DFT results

- TiSe2 (Pbca): PBEsol (remark: without LO-TO splitting) highest optical phonon frequency at Γ 284 cm^-1
- RhRuReGe (F-43m): MACE-MPA-0 (machine-learned potential) single-crystal elastic constant C11 112.5 GPa, single-crystal elastic constant C12 300.2 GPa, single-crystal elastic constant C44 0.27 GPa
- Nb5Ta2Ti (I4/mmm), fixed TiTa2W5 cell: PBEsol near-Fermi-level density of states (DOS, window half-width ≈ 0.2 eV) 1.373 states/eV per atom
- Mg6Sr2BaN6 (P-31m): vdW-DF-cx (remark: doubtful: it includes the strain energy of another functional's geometry) formation energy -1.01 eV atom⁻¹
- Ga4C2SSe (I-4): AM05 theoretical band gap 1.42 eV
- FePtNi (I4mm), +1.6% biaxial strain in the (110) plane: AM05 net spin moment 1.27 μ_B/atom
- Rh7Al (Fm-3m): optB88-vdW atomic volume 14.0 Å3/atom
- Sn3PbSe2S2 (Cmmm): LAK formation energy -0.43 eV atom⁻¹
- Zn3CdSe4 (R3m), biaxial ε∥ = +1.2%, (11-20) plane: PBEsol (remark: without LO-TO splitting) highest optical phonon frequency at Γ 229 cm^-1
- CrNa2OCl5 (Cm): r2SCAN (remark: without LO-TO splitting) highest optical phonon frequency at Γ 992 cm^-1
- LiY5S8 (I-4): r2SCAN+SOC average electron effective mass 0.68 m_e
- La4O4TeS (Cmmm), ε_biax = +1.6% in the (100) plane, all other strains zero: r2SCAN nearest-neighbor distance averaged over all atoms 2.613 angstrom, minimum first-shell distance around La 2.385 angstrom, maximum first-shell La–neighbour separation r_max 2.385 angstrom
- PtBa3O4 (I4/mmm): PBEsol (remark: doubtful) harmonic average of the effective mass of holes over crystal directions 2.695 m_e
- In4RhIrSr2 (Amm2): r2SCAN density 7.973 g/cm^3, nearest-neighbor distance averaged over all atoms 2.848 angstrom, a-axis lattice constant 7.948 angstrom, unit cell dimension b 4.412 angstrom, c-axis length 11.04 angstrom, average of the 9 shortest interatomic distances from the Rh site 2.928 angstrom
- CdMg2Se2Te (Cmc21): PET-OMat-S (machine-learned potential) atomic volume 30.0 Å3/atom
- Co3N (tricobalt nitride) (P6322), biaxial ε∥ = -1.5%, (11-20) plane: PBEsol a-axis lattice constant 4.433 angstrom, c-axis length 4.209 angstrom, density 8.716 g/cm^3, nearest-neighbor distance averaged over all atoms 1.834 angstrom, minimum first-shell distance around N 1.834 angstrom, maximum first-shell N–neighbour separation r_max 1.850 angstrom [experiment: unstrained Co3N (hexagonal close-packed): density 7.92 g/cm³]